DFT results

Within DFT (r2SCAN), BaZn₂Ga (space group #166) is found to have an average Bader charge of Ba of 1.15 e, an average Bader charge of Zn of -0.33 e and an average Bader charge of Ga of -0.49 e.
PbMnIn₂I₆ (space group #146) was studied in r²SCAN+U+rVV10, where its average Bader charge of Pb equals 1.02 e, its average Bader charge of Mn equals 1.22 e, its average Bader charge of In equals 0.66 e and its average Bader charge of I equals -0.59 e.